Computed values

GGA-PBE run on chalcopyrite ZnSiP2, (110)-oriented surface, 13.4 Å thin film finished: surface energy = 0.81 J/m²
GGA-PBEsol run on CoAuAgGa (P4mm) finished: elastic constant C33 = 161.7 GPa, elastic constant C44 = 62.25 GPa, Poisson's ratio (Hill average) = 0.370, longitudinal speed of sound in a polycrystal = 4.039 km/s, transverse speed of sound in a polycrystal = 1.835 km/s, elastic Debye temperature = 252.4 K
GGA-PBE run on LiZrSiP (P4/nmm), (100)-oriented surface, 5.3 Å thin film (remark: doubtful: it includes the strain energy of another functional's geometry) finished: surface energy = 1.92 J/m²
r²SCAN run on orthorhombic PdSn, (001)-oriented surface, 12.6 Å thin film finished: work function = 4.29 eV
optB86b-vdW run on TiH2, (111) film, about 8 Å thick, with fluorine in place of the outermost hydrogen finished: calculated band gap = 0.00 eV
GGA-PBE run on In2GaSbAs2 (P3m1), (11-20)-oriented surface, 4.4 Å thin film finished: surface energy = 0.36 J/m²
SevenNet-l3i5 (machine-learned potential) run on WMoSi4 (P4/mmm), (110)-oriented surface, 6.8 Å thin film finished: surface energy = 1.68 J/m²
GGA-PBEsol run on CuPt-ordered InGaSb2 (R3m), (11-20)-oriented surface, 4.5 Å thin film finished: mean distance to the nearest neighbour = 2.660 Å, distance between the film's outermost nuclei = 3.050 Å, shortest distance between two atoms = 2.608 Å
GGA-PBEsol run on 1T-LiTiS2 (P-3m1), (10-10) surface, 5.9 Å film finished: mean distance to the nearest neighbour = 2.403 Å, distance between the film's outermost nuclei = 4.853 Å, shortest distance between two atoms = 2.363 Å
GGA-PBE run on In2AlSbAs2 (P3m1) finished: volume = 29.5 Å³ per atom
r²SCAN run on B2 SrCd, zirconium on the strontium site (Zr_Sr), doped with 12.5% zirconium finished: density of states within about 0.4 eV of the Fermi level = 0.649 states/eV per atom
r²SCAN run on Hf2NbTi3C6 (C2/m) finished: density of states within about 0.4 eV of the Fermi level = 0.187 states/eV per atom
rev-vdW-DF2 run on Ge4Se3Te (Cmc21), sheet, layer count 2 (remark: doubtful) finished: ionization potential = 4.49 eV
GGA-PBEsol run on NbSiC2 (P63mc) finished: lattice constant a = 3.183 Å, lattice constant c = 11.06 Å, density = 4.964 g/cm³, mean distance to the nearest neighbour = 1.953 Å, shortest distance between two atoms = 1.917 Å
GGA-PBEsol run on NaZrAl4 (Pm), mercury on the aluminum site (Hg_Al) (site 1 of 4), substitution level 1/16 finished: substitution energy = 0.01 eV
DFT-LDA run on Zn5S4Te (I-4m2), (100) surface, 7.7 Å film finished: surface energy = 0.54 J/m²
GGA-PBEsol run on Mg3ZnCd2S3Se3 (P31m) finished: hole mass (harmonic mean over directions) = 0.345 m_e, shear modulus (Hill average) = 17.57 GPa, Young's modulus (Hill average) = 47.74 GPa, highest zone-centre vibration of the computed cell = 326.9 cm⁻¹, energy of mixing from MgCdSSe and MgZnSSe in the P3m1 structure = -4.414 meV/atom, Poisson's ratio (Hill average) = 0.359
r²SCAN run on ScAu2In, (110) film, about 7 Å thick, with silver in place of the outermost gold (remark: doubtful) finished: density of states within about 0.2 eV of the Fermi level = 0.626 states/eV per atom
r²SCAN run on Y2GaInN4 (R-3m), neutral indium on the gallium site (In_Ga), relative to the pure elements, supercell of 32 atoms finished: defect formation energy = 0.14 eV
GGA-PBE run on SnGe2Te3 (Cm), bismuth on the tin site (Bi_Sn), substitution level 1/4 finished: calculated widest gap near the Fermi level = 0.371 eV, calculated gap between filled and empty levels = 0.000 eV
r2SCAN+rVV10 run on NiCuAl5 (R3m), neutral nickel on the copper site (Ni_Cu), relative to the pure elements, supercell of 28 atoms finished: defect formation energy = -0.55 eV
PET-OMat-S+D3(BJ) (machine-learned potential) run on TaIrS4 (Pmn21) finished: energy of formation = -0.89 eV per atom
mBJ run on K2Na2H4SeS3 (Cm) finished: hole mass (harmonic mean over directions) = 1.520 m_e
GGA-PBE run on Si finished: bulk modulus = 89 GPa [experiment: bulk modulus 100 GPa (cubic)]